Calculated properties

HSE06-D3(BJ)//r2SCAN+rVV10 predicts that the reaction PH3(g) + Cl* → PH2* + HCl(g) (exchange with a surface group; the two bonds swap partners) at a surface Ge atom next to Si on Cl-covered Si(001)-2×1 (2.36 nm² cell) (remark: not checked against measurements; includes a rearrangement after desorption) has a product desorption energy of -0.25 eV.
ωB97M-V//ωB97X-D3(BJ) gives the gas-phase ion-pair dissociation e⁻ + RhBr(CO)2 → Rh(CO)2⁺ + Br⁻ + e⁻ (remark: not checked against measurements; a ground state's spin is unsure) a thermodynamic energy threshold E_thr at 0 K of 7.52 eV.
r2SCAN+rVV10 predicts that Hf0.5Zr0.5O2:Ca (Pca2₁, 3.12% cation-site substitution, 1.56% of O sites vacant for charge balance) (clamped to the polar phase's (111) plane at +3% biaxial strain, in its own lowest orientation, one quasi-random Zr16Hf15CaO63 cell) has an ECN(O) of 3.3 and a mean bond distance of O to its bonded neighbours of 2.149 Å.
harmonic transition-state theory on rev-vdW-DF2 gives the bond scission of adsorbed MoI2 that gives MoI* and I* on molybdenum (110) (remark: this method missed its lab check on barriers; a bond is so stretched that an adsorbate may be little more than its pieces) a log10(kf/s⁻¹) at 200 °C of 7.6, a log10(kf/s⁻¹) at 300 °C of 8.4 and a log10(kf/s⁻¹) at 400 °C of 8.9.
rev-vdW-DF2//r2SCAN+rVV10 gives the reaction Zr* + 4 F* + 2 pyridine(g) → ZrF4(py)2(g) (py = pyridine) at the added Zr atom (originally bonded to 6 F) on β-ZrF4(100) slab with one ZrF4 unit added (1.54 nm² cell) (remark: not checked against measurements) an overall energy of reaction per atom etched of -0.57 eV.
ωB97M-V//ωB97X-D3(BJ) gives gaseous ScCl3(NH3) (name: amminetrichloroscandium) a proportion of Sc 3d character in the extra electron's orbital in the optimised anion structure of 58 %, a proportion of Sc 4s character in the extra electron's orbital in the optimised anion structure of 18 %, a weight of the relaxed anion's excess-electron orbital outside the span of the occupied free-atom shells of 20 % and a √⟨r²⟩ of the excess-electron orbital at the anion's equilibrium structure of 1.7 Å.
r2SCAN ΔSCF on r2SCAN+rVV10 geometries gives an I atom (in HfI4; bonded to Hf, and to Si of the surface) of reacted HfI4 (inserted into a surface Si-O bond) on dried a-SiO2 slab with a free OH coverage of 1.4 nm⁻² and strained Si exposed at the surface (coverage 0.69 per nm²) (remark: not checked against measurements; one small patch, and a learned potential made the glass; the surface is metastable, as it has a lower form; other products may be lower) a ΔEB(I 3d5/2) relative to Hf-bonded I in HfI4 gas of -0.07 eV, an I 3d5/2 binding-energy shift excluding final-state relaxation, relative to I bound to Hf in gaseous HfI4 of 0.50 eV and an I 3d5/2 core-level shift minus its initial-state part, relative to I bonded to Hf in gas-phase HfI4 of -0.57 eV.
detailed balance with unit sticking on RPBE//rev-vdW-DF2 gives adsorbed BH2N(C(CH3)(NCH3))(CH3) on the (10-11) surface of ruthenium (remark: the same calculation in rev-vdW-DF2 missed its lab check on binding energies) a base-10 logarithm of the desorption rate constant in s⁻¹ at 200 °C of 2.7, a base-10 logarithm of the desorption rate constant in s⁻¹ at 300 °C of 5.8 and a base-10 logarithm of the desorption rate constant in s⁻¹ at 400 °C of 8.0.